Crystal, Space group, Case, Method, Remark, Result
cubic Y₂O₃, Ia-3, "Bi substitutional on Y, charge +1, spin 1/2, on the Y site with 6 O at a mean 2.28 Å, about S6 symmetry, nucleus: Y with 6 O at 2.28 to 2.30 Å, 5.31 Å from the atom with the most spin, mean of 6 alike", DD-PBE0 on HSE06 geometries, this charge is never the stable one, N↑ − N↓ in the atom's Voronoi cell 0.000 electrons
Pt, Fm-3m, chromium on the platinum sublattice at the γus configuration for (111) slip by 1/6[11-2], r²SCAN, not checked against measurements; this method probably overstates the magnetism, "segregation energy at the site closest to the fault plane (negative = bound) 0.055 eV; E_seg at the most stable site near the fault, negative for binding -0.035 eV; Δγ per 1% of sites (dilute random solution estimate) -2.4 mJ/m²"
HfC, Fm-3m, "Ge diffusing by the vacancy mechanism, on Hf's site, paired with a vacancy of Hf", r²SCAN, -, Bader charge on Ge at the saddle point 1.34 e; magnetic moment of Ge at the transition state 0 μB; saddle-point relaxation volume 3.0 Å3; closest Ge-C contact in the saddle-point configuration 1.92 Å
interstitial O near the interface of Al2O3 on Ga-terminated GaAs(001), -, "6.2 Å into the amorphous Al2O3 from interface 1, the upper cation-terminated (001) face of GaAs against Al2O3, bonded to 1 Al + 1 O at charge 0, bonded to 3 Al at charge -2", TASK, one site in one model; one charge is only metastable; the defect moves or rebonds away from this site; not converged with the cell's size; its depth differs with its charge; the same calculation in HSE06 missed its lab check, (0/-2) charge transition level above the VBM of GaAs -0.89 eV
diffusion of the pair of substitutional Co and a vacancy on Al sites in bulk Al3Sc, -, -, GGA-PBEsol, the same calculation in r2SCAN missed its lab check, barrier to migration 1.49 eV
the reactant complex of the gas-phase ligand exchange NbI5 + SiH(CH3)3 → NbHI4 + SiI(CH3)3, -, singlet, ωB97M-V//ωB97X-D3(BJ), not checked against measurements, enthalpy change from the free reactants at 298 K -49.2 kJ/mol
the reaction SiHCl3* → SiCl3* + H* on Co/Si-terminated CoSi(100) precovered with 1.9 (EtCp) per nm², -, 1.56 nm² cell, rev-vdW-DF2, -, "r(Si···H) of the scissile bond in the transition structure 1.65 Å; transition-state imaginary-mode wavenumber with immobile slab atoms, sign dropped 443 cm⁻¹; net atomic Bader charges summed over the adsorbate in the transition state -0.34 e; zero-point energy correction to the forward activation energy -0.11 eV"
h-BN, -, "complex formed by an Al substitutional on B and N on the B site, at the measured lattice, charge +2", r²SCAN, -, "atoms-in-molecules (AIM) charge of one nitrogen atom 1.0 Å from the defect's center -1.02 e; Bader charge on a single N atom at 1.8 Å from the defect centre, the lower of 2 distinct values there -2.21 e; Bader charge of one N atom 1.8 Å from the defect center (higher value of the 2 types at that distance) 0.07 e; atoms-in-molecules (AIM) charge of one nitrogen atom 2.2 Å from the defect's center -1.13 e; atoms-in-molecules (AIM) charge of one boron atom 2.2 Å from the defect's center 2.21 e; atoms-in-molecules (AIM) charge of one boron atom 2.3 Å from the defect's center 2.21 e"
substitutional silicon impurity at the Σ5 (210)[001] symmetric tilt grain boundary in face-centered cubic copper, -, "one Si atom per 0.14 nm² of boundary, pulled along its normal at 0 K with the lateral lattice held, 30-site bicrystal 3.6 Å across at its narrowest with boundaries 12 Å apart", RPBE, "not checked against measurements; the boundary with Si gave way in part first, so it may depend much on the loading steps; too small to tell from the scatter between runs", ideal tensile strength change Δσ_max/σ_max(clean GB) -8.1 %
amorphous Ga-Zn mixed oxide with a molar Ga-to-Zn ratio of 1:1, -, "O atom (bonded to 3 Ga at 1.84 to 1.89 Å), defect-free, quenched sample 6", r²SCAN with semicore states, such values missed their lab check; a learned potential made the glass, ¹⁷O C_Q 5.92 MHz
rhombohedral LaAlO3, R-3c, "Si on Al's site next to Sr on La's site, charge 0, atom: O with 1 Si at 1.81 Å, 1 Al at 2.00 Å, 3 La at 2.53 to 2.69 Å and 1 Sr at 2.86 Å, 1.8 Å from the defect", r²SCAN ΔSCF, such values missed their lab check, "O 1s BE shift vs. pristine crystal 0.36 eV; initial-state component of the oxygen 1s XPS chemical shift, referenced to the defect-free host 0.34 eV; core-hole screening component of the oxygen 1s XPS chemical shift vs. the defect-free crystal 0.02 eV"
Si₂N₂O/Si(001) interface, -, "Si dangling bond (backed by three Si, a centre of the Pb family) with added OH near the interface, 0.9 Å into the Si from interface 1", HSE, one site in one model; shallow levels aren't counted; a lower structure may be missing; its depth differs with its charge, equilibrium charge state for any Fermi level position in the Si gap 0.00 e
"amorphous multicomponent oxide with In, Ga and Zn cations in a mole ratio of 2:1:2", -, "Zn atom (bonded to 5 O; 3.88 Å from the defect) at an O vacancy with one H 2.9 Å away (charge -1; as H on metal; the missing O was bonded to 2 Ga and 1 Zn; the metals nearest to the vacant site are In at 2.1 Å, In at 2.1 Å, Zn at 2.2 Å, Zn at 3.3 Å and Ga at 3.4 Å)", LAK on r²SCAN geometries, "such values missed their lab check; a learned potential made the glass; it may ionize in a larger cell; metals trap two of the electrons, and in HSE06 such forms are almost never as stable as charge +1; includes a lasting rearrangement of the glass", ⁶⁷Zn quadrupole coupling C_Q (eQV_zz/h) -18.5 MHz
amorphous In-Zn mixed oxide with a molar In-to-Zn ratio of 2:1, -, "O atom (bonded to 3 In and 1 Zn; 3.71 Å from the defect) at interstitial H (charge +1; as a hydroxyl; nearest metals Zn at 2.3 Å, Zn at 2.4 Å, In at 2.7 Å, Zn at 2.9 Å and In at 2.9 Å)", LAK on r²SCAN geometries, such values missed their lab check; a learned potential made the glass, ¹⁷O C_Q 3.31 MHz
zinc blende ZnO with Li on 8.33% of the cation sites and B on 8.33% of the cation sites, -, "stress-free, one quasi-random Zn40Li4B4O48 cell", r²SCAN+rVV10, -, effective coordination number of Zn 3.9; average length of bonds to Zn 1.960 Å; effective coordination number of B 3.5; average length of bonds to B 1.451 Å; effective coordination number of Li 3.7; average length of bonds to Li 1.934 Å
alpha-SnO, P4/nmm, "complex formed by a Sn vacancy and a H interstitial defect, charge -1, C1 but nearly Cs symmetry, local vibrational mode: the 3rd highest of 3, a bend or wag of H across its bond to O", HSE06 at r²SCAN's lattice, -, harmonic vibrational frequency 723 cm⁻¹
"amorphous multicomponent oxide with In, Ga and Zn cations in a mole ratio of 2:1:3", -, "In atom (bonded to 4 O; to 5 O without the defect; 2.16 Å from the defect) at an O vacancy (charge 0; the missing O was bonded to 2 In and 1 Zn; nearest metals In at 1.7 Å, In at 2.2 Å, Zn at 2.4 Å, In at 3.0 Å and In at 3.1 Å)", r²SCAN, not checked against measurements; a learned potential made the glass; with the core hole its sign may differ, "initial-state In 1s core-level shift (CLS) from the mean In binding energy in the defect-free film 0.34 eV; In 1s binding energy shift in the initial-state approximation, relative to the same atom without the defect 0.47 eV"
Σ5 (210)[001] symmetric tilt coincidence-site-lattice boundary in CsCl-type NiAl with Mn occupying the Al site, -, one solute atom per 0.73 nm², RPBE, not checked against measurements, "Rice-Wang change in work of separation per solute atom, solute at its most stable site on either fracture surface (negative if embrittling) 0.12 eV"
clean Ge(100)-p(2×2) with buckled dimers, -, "surface Ge atom (bonded to 3 Ge, and to Cl of the adsorbate; 0.5 Å below the adsorbate-free surface's top heavy atom) beside reacted Si2Cl6 (split into Cl5Si2 (on Ge) and Cl (on Ge)), coverage 0.78 per nm²", r²SCAN+rVV10, other products may be lower, shortest Ge–Ge bond length 2.46 Å; maximum bond distance r_max(Ge–Ge) 2.52 Å; surface–adsorbate Ge–Cl bond length 2.20 Å
zircon-type HfSiO₄, -, "Co substitutional on Hf, net spin 3 μB at charge -2 and 2 μB at charge -3", DD-r²SCAN, such values missed their lab check, "reorganisation energy λ for q = -2, starting at the q = -3 equilibrium geometry 1.13 eV; HR factor, q = -2, starting at the q = -3 geometry 28; effective phonon frequency ħΩ for charge state -2 in the -2/-3 configuration coordinate diagram 33 meV; reorganisation energy λ for q = -3, starting at the q = -2 equilibrium geometry 1.09 eV; HR factor, q = -3, starting at the q = -2 geometry 30; effective phonon frequency ħΩ for charge state -3 in the -2/-3 configuration coordinate diagram 30 meV"
cubic AlAs, -, "complex formed by a Si substitutional on Al and an Al vacancy, charge -2, atom: As with 3 Al at 2.40 to 2.41 Å, 2.2 Å from the defect", r²SCAN ΔSCF, such values missed their lab check; one k-point can split like atoms by about 0.3 eV, "initial-state component of the arsenic 3d XPS chemical shift, referenced to the defect-free host -1.45 eV"
RP-structured Sr₄Zr₃O₁₀, -, "(001) film at -2% biaxial strain, space group P21/c, the ideal Ruddlesden-Popper cell's axes a ≤ b", r²SCAN+rVV10, not checked against measurements; the Ruddlesden-Popper cell can't hold tilts that may lower it, cell parameter a 4.025 Å; b lattice parameter 4.025 Å; lattice constant c 29.670 Å; volume per formula unit 240.29 Å3; avg. ∠M–X–M (X = anion linking MX₆ octahedra) 155.5 deg; largest departure of a unit-cell angle from 90° 0.2 deg
amorphous In-Zn oxide (In:Zn = 1:5), -, "Zn atom (bonded to 4 O at 1.91 to 2.08 Å), defect-free, quenched sample 5", r²SCAN with semicore states, such values missed their lab check; a learned potential made the glass, ⁶⁷Zn quadrupole coupling C_Q (eQV_zz/h) -17.3 MHz
Zn on Al's site near the interface of amorphous Al2O3 on amorphous InGaZn4O7, -, "1.9 Å into the amorphous Al2O3 from interface 2, at a site bonded to 5 O, Fermi level at the VBM of amorphous InGaZn4O7, against hcp Zn and fcc Al", r²SCAN, one site in one model; not converged with the cell's size; not checked against measurements, formation energy (q = -1) 6.04 eV
"initially bare GaAs(110), after adsorbing 8.9 O per nm²", -, "removal of one surface atom as GaO(g), 1.35 nm² cell", r²SCAN+rVV10, "not checked against measurements; a rebuilt layer, which a real surface needn't reach; an upper bound", "lowest-energy removal cost among the sites examined, any ligands taken off the surface 6.10 eV"
amorphous Al₂O₃ with 5.4 oxygen atoms per nm² of its clean surface exchanged for fluorine at 2 F per O, -, 1.11 nm² cell, r²SCAN+rVV10, "a rebuilt layer, which a real surface needn't reach; from a provisional projection; one patch of a glass that a learned potential made; the slab may be too thin", "baseline mean ICOHP per surviving Al–O back bond, prior to modification, surface Al that goes on to bond 1 added F -5.49 eV; mean ICOHP of the intact Al–O back bonds after modification, for surface Al bonded to 1 added F -5.76 eV"
amorphous In-Ga-Zn oxide (In:Ga:Zn = 5:1:6), -, "O atom (neighbours Zn at 1.94 Å (which has 4 O), Zn at 2.08 Å (5 O), In at 2.12 Å (6 O)), defect-free, quenched sample 7, 1 eV broadening, energy scale calibrated to ZnO's measured peak", r²SCAN with half a core hole, such values missed their lab check; a learned potential made the glass, O K-edge onset energy (σ = 0.25 Mb) 531.40 eV; O K-edge XAS centroid (528–548 eV) 538.35 eV; location of the 1st of 5 maxima in the O K-edge absorption cross-section 533.7 eV; O K-edge absorption peak energy (2nd of 5 peaks) 537.2 eV; O K-edge XANES peak position (peak 3 of 5) 539.4 eV; oxygen K-edge absorption peak energy (4th of 5 peaks) 544.1 eV
the reaction N2O* → N2* + O* on Ir(111) precovered with 1.9 (MeCp) per nm², -, 1.61 nm² cell, RPBE//rev-vdW-DF2, not checked against measurements, reaction energy with each species adsorbed separately -1.97 eV
MgO, Fm-3m, "Fe substitutional on Mg, net spin 4 μB at charge 0 and 3 μB at charge -1", HSE, -, (-/0) CTL above the VBM 6.00 eV; (-/0) CTL below the CBM 0.54 eV
bare RuAl(110), -, "ordered monolayer of the thiol C6HF5S (R-SH → RS* + ½ H2, R = pentafluorophenyl)", optB88-vdW on rev-vdW-DF2 geometries, "this kind of calculation missed its lab check; r2SCAN+rVV10's magnetism here may be an artefact; at one density or more, a packing with broken molecules is lower, so the layer may not last", "energetically most favorable coverage on a per-molecule basis (out of 2.66, 3.19 and 3.99) 2.66 molecules/nm²"
reaction AlH2(dmap)* → AlH(dmap)* + H* on Al/Cu-terminated θ-CuAl2(101), -, dmap: 1-dimethylamino-2-propoxide, harmonic transition-state theory on RPBE//rev-vdW-DF2, a bond is so stretched that an adsorbate may be little more than its pieces; the path may not begin at the reactant's pose, "log10(k1/s⁻¹), forward step, T = 200 °C 9.0; log10(k1/s⁻¹), forward step, T = 300 °C 9.6; log10(k1/s⁻¹), forward step, T = 400 °C 10.1"
the gas-phase oxidative addition Pt(CH3)2(CO) + CH3OH → PtH(CH3O)(CH3)2(CO), -, -, ωB97X-D3(BJ), -, activation entropy at 298 K and 1 bar relative to the separated reactants on the singlet surface -171.9 J/(mol K); ZPE correction to the singlet barrier height measured from the isolated reactants -5.0 kJ/mol